First-principles data

ScAl4Sb5 (space group #82) by r2SCAN → lowest optical phonon at the zone centre (negative if imaginary) 66.88 cm⁻¹
ZrMoS4 (space group #6), +1.5% (001) biaxial strain by r2SCAN+D3(BJ) → lowest optical phonon at the zone centre (negative if imaginary) 109.7 cm⁻¹
In4Al2As3Sb3 (space group #156) by PBEsol → lowest optical phonon at the zone centre (negative if imaginary) 24.20 cm⁻¹, mean lattice thermal conductivity at 300 K 6.604 W/(m K), lattice thermal conductivity across the c axis at 300 K 8.128 W/(m K), mean lattice thermal conductivity at 300 K with a single isotope of each element 6.618 W/(m K)
anatase TiO2 (space group #141), under uniaxial strain of -0.8% in the [001] direction by r2SCAN → lowest optical phonon at the zone centre (negative if imaginary) 135.0 cm⁻¹
GaPbIO6 (space group #149) by PBEsol → lowest optical phonon at the zone centre (negative if imaginary) 80.33 cm⁻¹, mean electronic relative permittivity 4.695, long-wavelength refractive index (mean over directions) 2.167
ordered Ge0.5Si2.5N4 (space group #216), under uniaxial strain of +1.6% in the [111] direction by PBEsol → lowest optical phonon at the zone centre (negative if imaginary) 277.9 cm⁻¹, mean lattice thermal conductivity at 300 K 71.10 W/(m K), lattice thermal conductivity across the c axis at 300 K 71.13 W/(m K), lattice thermal conductivity along the c axis at 300 K 71.04 W/(m K), mean lattice thermal conductivity at 300 K with a single isotope of each element 75.44 W/(m K)
Sc6SiGeC2 (space group #225), +1.6% (001) biaxial strain, out-of-plane dimension fixed by r2SCAN → lowest optical phonon at the zone centre (negative if imaginary) 75.47 cm⁻¹
Ga4Al2N3P3 (space group #156) by PET-OMAD-S (machine-learned potential) → lowest optical phonon at the zone centre (negative if imaginary) 50.41 cm⁻¹
B19 MoIr (space group #51), -2% (001) biaxial strain by HSE06 → lowest optical phonon at the zone centre (negative if imaginary) 95.22 cm⁻¹
pyrite-type PdSe2 by PET-OMAD-S (machine-learned potential) → lowest optical phonon at the zone centre (negative if imaginary) 53.94 cm⁻¹
HfCu4Zn (space group #216) by HSE06 → lowest optical phonon at the zone centre (negative if imaginary) 96.76 cm⁻¹
LaYTa2O8 (space group P2), -2.4% biaxial strain in the (001) plane by PBEsol → lowest optical phonon at the zone centre (negative if imaginary) 110.7 cm⁻¹, mean electronic relative permittivity 4.781, long-wavelength refractive index (mean over directions) 2.187
CaFeCoP2 (space group #119) by MACE-MPA-0 (machine-learned potential) → lowest optical phonon at the zone centre (negative if imaginary) 169.1 cm⁻¹
ordered Mg0.75Zn0.25O (space group #156), -0.75% (0001) biaxial strain by PBEsol → lowest optical phonon at the zone centre (negative if imaginary) 90.80 cm⁻¹, mean lattice thermal conductivity at 300 K 39.62 W/(m K), lattice thermal conductivity across the c axis at 300 K 49.20 W/(m K), lattice thermal conductivity along the c axis at 300 K 20.47 W/(m K), mean lattice thermal conductivity at 300 K with a single isotope of each element 43.09 W/(m K)
ordered InTe0.5S0.5 (space group #31) by PBEsol → lowest optical phonon at the zone centre (negative if imaginary) 31.72 cm⁻¹
BaSrAuAs (space group #216) by LDA → lowest optical phonon at the zone centre (negative if imaginary) 63.04 cm⁻¹
NiSn (space group #11), with the lattice vectors of CuSn by r2SCAN → lowest optical phonon at the zone centre (negative if imaginary) 55.85 cm⁻¹
Na2BaSrBi2 (space group #115) by r2SCAN → lowest optical phonon at the zone centre (negative if imaginary) 44.15 cm⁻¹
IrSnTe (space group #14), -1.5% (001) biaxial strain by PBEsol → lowest optical phonon at the zone centre (negative if imaginary) 68.05 cm⁻¹
CaIrCoSi2 (space group #119) by vdW-DF2 → lowest optical phonon at the zone centre (negative if imaginary) 151.5 cm⁻¹
Li3SbSe4 (space group #121) by r2SCAN → lowest optical phonon at the zone centre (negative if imaginary) 58.88 cm⁻¹, mean electronic relative permittivity 5.035, long-wavelength refractive index (mean over directions) 2.244
CdSnZn2Te4 (space group #12) by PET-OMat-S (machine-learned potential) → lowest optical phonon at the zone centre (negative if imaginary) 28.70 cm⁻¹
HfNiCuIn (space group F-43m), -3% biaxial strain in the (001) plane, other dimensions held by HSE06 → lowest optical phonon at the zone centre (negative if imaginary) 151.4 cm⁻¹
TiIr2Al (space group I4/mmm) by LDA → lowest optical phonon at the zone centre (negative if imaginary) 131.1 cm⁻¹
NbRh3 (space group Pm-3m), -1.5% biaxial strain in the (110) plane by HSE06 → lowest optical phonon at the zone centre (negative if imaginary) 145.5 cm⁻¹
Zr2AuGa (space group I4/mmm) by PET-OMat-S (machine-learned potential) → lowest optical phonon at the zone centre (negative if imaginary) 85.66 cm⁻¹
NaLi2MoF6 (space group #148), +3% strain along [0001], no Poisson relaxation by HSE06 → lowest optical phonon at the zone centre (negative if imaginary) 93.35 cm⁻¹
TaW4 (space group #87) by HSE06 → lowest optical phonon at the zone centre (negative if imaginary) 152.1 cm⁻¹
Sn2NbTe2 (space group #139) by HSE06+D3(BJ) → lowest optical phonon at the zone centre (negative if imaginary) 71.38 cm⁻¹
ScCu5 (space group #216) by HSE06 → lowest optical phonon at the zone centre (negative if imaginary) 84.71 cm⁻¹
LaIrSiO (space group P4/nmm) by HSE06 → lowest optical phonon at the zone centre (negative if imaginary) 99.93 cm⁻¹
SnGe (space group P3m1) by r2SCAN → lowest optical phonon at the zone centre (negative if imaginary) 37.89 cm⁻¹